formula & symmetry & system & method & calculated VBM–CBM gap [eV] \\
\hline
tetragonal scheelite bismuth vanadate(001) & - & 8.7 Å film & GGA-PBEsol & 2.02 \\
Al₂InGaO₆ & P-3m1 & - & HSE06@PBE & 4.57 \\